Computed values

Calculations on Mo2Ga (I4/mmm, #139) with r²SCAN yield a reflectance (450 nm) of 55 %, a reflectance (550 nm) of 53 %, a reflectance (633 nm) of 51 % and a reflectance (650 nm) of 52 %.
With r²SCAN, we obtain for CaMg6In6 (Immm, #71) a reflectance (450 nm) of 78 %, a reflectance (550 nm) of 78 %, a reflectance (633 nm) of 76 % and a reflectance (650 nm) of 76 %.